First-principles data

compound & space group & case & functional & remark & result \\
\hline
TiSi & Cmmm, #65 & - & optB88-vdW & - & D(E) averaged from about 0.2 eV below to about 0.2 eV above E$_F$ 0.598 states/eV per atom \\
rock-salt LuS & Fm-3m & - & DFT (PBE) & - & D(E) averaged from about 0.2 eV below to about 0.2 eV above E$_F$ 0.427 states/eV per atom; average v$_F$ 9.104 10⁵ m/s; arithmetic mean of the Voigt and Reuss shear moduli 42.81 GPa; polycrystalline Young's modulus (Hill) 112.8 GPa; single-crystal elastic constant C11 258.3 GPa; single-crystal elastic constant C12 24.78 GPa \\
Y & R$\bar{3}$m, #166 & at a pressure of 6 GPa & DFT (PBE) & - & D(E) averaged from about 0.2 eV below to about 0.2 eV above E$_F$ 1.350 states/eV per atom; enthalpy referenced to the hcp (A3) phase -12.77 meV per atom \\
CuNi & C2/m, #12 & - & revTPSS & - & D(E) averaged from about 0.2 eV below to about 0.2 eV above E$_F$ 1.058 states/eV per atom; average v$_F$ 2.450 10⁵ m/s; DOS spin polarization near E$_F$ -50.35 %; maximum atom-resolved spin moment 0.263 μ_B \\
OsSr$_2$NaS$_6$ & Fm$\bar{3}$m, #225 & - & DFT (PBEsol) & - & D(E) averaged from about 0.2 eV below to about 0.2 eV above E$_F$ 0.877 states/eV per atom \\
hcp Rh & P6$_3$/mmc, #194 & +0.8% uniaxial strain parallel to [11$\bar{2}$0] & DFT (PBEsol) & - & D(E) averaged from about 0.2 eV below to about 0.2 eV above E$_F$ 1.733 states/eV per atom; E$_{strain}$ 1.015 meV per atom; σ$_{uniaxial}$ (tensile > 0) 2.975 GPa \\
Mn2PCl & P3m1 & - & DFT (PBEsol) & not the ground state & D(E) averaged from about 0.2 eV below to about 0.2 eV above E$_F$ 0.696 states/eV per atom; average v$_F$ 1.465 10⁵ m/s; DOS spin polarization near E$_F$ -72.90 %; maximum atom-resolved spin moment 3.683 μ_B \\
PtNiS2 & Pmmm & - & PBEsol+SOC & - & D(E) averaged from about 0.2 eV below to about 0.2 eV above E$_F$ 0.194 states/eV per atom \\